First-principles data

[DFT (PBEsol)] AgLa2Ni4P3 (space group No. 115), neutral La-on-Ni antisite defect (site 1 of 3), 30-atom host supercell: DOS near EF (about ±0.4 eV) = 0.485 states/eV per atom